Computed values

BeCuAgGeS4 in I-4; MVS; calculated electronic band gap: 1.24 eV
SnAuBa in P63/mmc; WC (remark: doubtful: it relaxed to a cell whose proportions differ from the given one's by over 8%); average DOS within approximately ±0.2 eV of the Fermi level: 1.177 states/eV per atom